{"compound": "anti-Ruddlesden-Popper Ca4Sb2O", "space_group": "I4/mmm", "system": "(001) slab", "method": "r²SCAN+rVV10", "ionization energy [eV]": 3.83}
{"compound": "BaCuO2(O2)", "space_group": "P-1", "method": "r²SCAN+U", "shear modulus [GPa]": 17, "Young's modulus [GPa]": 46}
{"compound": "gallium niobate (GaNbO4)", "space_group": "C2/m", "system": "zinc-on-gallium substitution", "method": "r²SCAN, against HSE06's band edges", "defect's deepest level, from the nearer band edge [eV]": 1.42, "defect's acceptor level, above the valence-band top [eV]": 1.42}
{"compound": "gadolinium vanadate (GdVO4)", "space_group": "I4_1/a", "system": "(001) slab", "method": "HSE06, as a correction to r²SCAN", "electron affinity by HSE06 [eV]": 3.76, "ionisation energy by HSE06 [eV]": 8.23}